First-principles data

AlN(0001), with NH2 on three in four of the top Al atoms and NH3 on the rest, after adsorbing 4.0 HF per nm², reaction HF(g) → HF(surface, split or whole), 1.00 nm² cell by rev-vdW-DF2//r2SCAN+rVV10 (remark: not checked against measurements; the polar slab has an unscreened field) → mean reaction energy (from zero up to this coverage) -1.70 eV, mean reaction energy (from 2.0 per nm² up to this coverage) -1.86 eV
isolated neutral Li–Y diatomic system, lowest electronic state found, unrestricted calculation by scalar-relativistic r2SCAN → expectation value of S² (1.4 Å apart) 2.09, expectation value of S² (1.5 Å apart) 2.10, expectation value of S² (1.6 Å apart) 2.12, expectation value of S² (1.8 Å apart) 2.17, expectation value of S² (2 Å apart) 2.23, expectation value of S² (2.2 Å apart) 2.27
a free-standing (101) film of 7 cation layers cut from rutile (P42/mnm) GeO2, bare by one-shot HSE06 on r2SCAN+rVV10 orbitals and geometries (remark: this method missed its lab check; the k-mesh can miss a band edge) → ionisation energy (from the bulk band edge, mean of both faces) 8.64 eV
SiCl2* dissociation into SiCl* and Cl* on Si-terminated C54 TiSi2(111) with 17.6 Si adatoms per nm², lateral cell area: 1.36 nm² by rev-vdW-DF2 (remark: this method missed its lab check on clean surfaces' barriers; the surface itself rearranges; the layer rearranges into a lower form than its reference; the layer has a lower arrangement that the search missed; the search may have missed a lower arrangement of the layer) → activation barrier from the adsorbed reactant 0.80 eV
In-Ga-Zn oxide (amorphous, 1:1:2 metal atomic ratio), O atom (of a hydroxyl; neighbours Ga at 1.85 Å (which has 4 O), In at 2.36 Å (4 O), In at 2.44 Å (5 O); H at 0.984 Å; 0.98 Å from the defect) at interstitial H (charge -1; as a hydroxyl; nearest metals Ga at 2.4 Å, In at 2.7 Å, In at 2.8 Å, Zn at 3.0 Å and In at 3.0 Å) by r2SCAN (remark: not checked against measurements; a learned potential made the glass; it may ionize in a larger cell; metals trap two of the electrons, and in HSE06 such forms are almost never as stable as charge +1; includes a lasting rearrangement of the glass; without the cell's charged background, about 0.2 eV higher per unit of positive charge; with the core hole its sign may differ) → initial-state O 1s binding-energy shift (relative to its element's mean in the defect-free film) 0.48 eV, initial-state O 1s binding-energy shift (relative to the same atom without the defect) 0.42 eV
the reaction cyclo[CCCH2CH2CCCH2CH2]* → cyclo[CCCH2CH2CCCH2CH]* + H* on Ir(211) by harmonic transition-state theory on rev-vdW-DF2 (remark: this method missed its lab check on barriers) → log10 of the forward rate constant in s⁻¹ (200 °C) 8.1, log10 of the forward rate constant in s⁻¹ (300 °C) 9.0, log10 of the forward rate constant in s⁻¹ (400 °C) 9.6, log10 of the backward rate constant in s⁻¹ (300 °C, per site at unit coverages) 3.7
[La(C2O4)(H2O)7]⁺ dissolved in water, capped square antiprismatic, singlet, ligand bound by 2 carboxyl O; ligand, in any protonation state: oxalate by ωB97M-V/SMD//B3LYP-D4 with no outer waters → intrinsic atomic orbital charge on La 1.67 e, intrinsic atomic orbital charge on the oxalate ligand -1.58 e, mean intrinsic atomic orbital charge per water ligand 0.13 e, intrinsic atomic orbital charge on the most positive H 0.425 e
nitrogen-on-oxygen substitutional defect in InGaZnO4 (amorphous, low density, 4.75 g/cm³), charge +1, as N bonded to an O, with O bonded to Zn at 2.03 Å, In at 2.11 Å, and N bonded to Ga at 1.90 Å, Zn at 1.95 Å, Zn at 1.98 Å by r2SCAN (remark: a learned potential made the glass) → O-N bond length 1.574 Å, highest harmonic wavenumber of the defect's atoms, with the host held 722 cm-1, Bader charge of that O -0.86 e, Bader charge of that N -0.95 e
freestanding (110)-oriented nonpolar Pbcn ZrO2 thin film with a thickness of 4 cation layers, Miller indices referred to a 5.0 × 5.6 × 5.2 Å cell, 3 H2O adsorbed per 39 Å² surface cell on each side by LDA on r2SCAN+rVV10 geometries (remark: the same calculation in r2SCAN+rVV10 missed its lab check; the Pbcn crystal isn't quite a minimum; it may have no barrier to the lower form; only metastable) → surface energy (mean of both faces, relative to the crystal and free H2O at 0 K) -0.64 J/m2, energy change from the bare film (per H2O taken up, negative if favorable) -1.710 eV
β-Si3N4(0001) with 6.0 NH2 and 6.0 NH per nm², reaction Hf-N-H* + TaCl5 → Hf-N-TaCl4* + HCl (next cycle's ligand exchange; following N-H* + HfCl4 → N-HfCl3* + HCl and then N-HfCl3* + NH3 → N-HfCl2(NH2)* + HCl and then N-HfCl2(NH2)* + NH3 → N-HfCl(NH2)2* + HCl and then N-HfCl(NH2)2* + NH3 → N-Hf(NH2)3* + HCl; the grafted Hf is bonded to one N and two NH2 of the surface), 1.50 nm² cell by rev-vdW-DF2//r2SCAN+rVV10 (remark: r2SCAN+rVV10 missed its lab check on barriers; a higher saddle may lie on the way) → transition-state energy (relative to the separated reactants) -1.76 eV, reverse barrier (from the adsorbed products) 0.61 eV
bixbyite In2O3 (space group Ia-3), N on O's site by HSE06 (remark: the host's gap may be too narrow; not checked against measurements) → transition level above valence band (+3/+2) 1.27 eV, transition level below conduction band (+3/+2) 1.34 eV, transition level above valence band (0/-1) 1.92 eV, transition level below conduction band (0/-1) 0.69 eV
OH-terminated α-quartz SiO2(0001) (9.7 geminal OH per nm²) after uptake of 2.8 HCl per nm², A = 1.44 nm² per surface cell by r2SCAN+rVV10 → shift of the vacuum level from the unmodified surface (against the potential deep in the slab) 0.49 eV